DFT results

When LaNi2Al5 [Immm] is calculated with DFT-r2SCAN, the mean interband ε2 from 800 to 2500 nm is 26. When Ca3Au4Sb2 [C2/m] is calculated with DFT-r2SCAN, the mean interband ε2 from 800 to 2500 nm is 12.